Calculated properties

O3 Sr1 Zn2 in #36 | PBEsol, Reuss's bound at 300 K | PBEsol-calculated K_Reuss at room temperature 107.4 GPa
Sc7 Si2 Te2 in #44 | PBEsol, Reuss's bound at 300 K | PBEsol-calculated K_Reuss at room temperature 77.6 GPa
La2NiTiO6 in P21/c | PBEsol, Reuss's bound at 300 K | PBEsol-calculated K_Reuss at room temperature 160.4 GPa
Ge2 Sc7 Te2 in #44 | PBEsol, Reuss's bound at 300 K | PBEsol-calculated K_Reuss at room temperature 75.9 GPa